In₂BrI in Cm, monoclinic, -2% biaxial strain in the (001) plane; LDA; electron effective mass: 0.15 m0
In₂GaAl₂P₅ in Cm, monoclinic, +2.25% biaxial strain in the (100) plane, other dimensions held; optB88-vdW (remark: doubtful); electron effective mass: 0.12 m0
Mg₄PbSiO₈ in F4̄3m, cubic, +3% biaxial strain in the (111) plane; PBEsol; electron effective mass: 0.23 m0
InGa₃P₄ in Cm, monoclinic, +2.4% biaxial strain in the (100) plane; PBE; electron effective mass: 0.07 m0
K₂CaC₂O₆ in R3̄m, rhombohedral, -1.5% biaxial strain in the (0001) plane; PBE+D3; electron effective mass: 0.77 m0
scheelite-type NaO4I in I41/a; PBE; electron effective mass: 0.54 m0
Hf₂ZrTiO₈ in Pmm2, orthorhombic, +2% biaxial strain in the (001) plane, other dimensions held; PBEsol; electron effective mass: 1.28 m0
Pb₂HfTiO₆ in Fm3̄m, cubic, +1.2% uniaxial strain along [110]; PBEsol (remark: doubtful); electron effective mass: 0.77 m0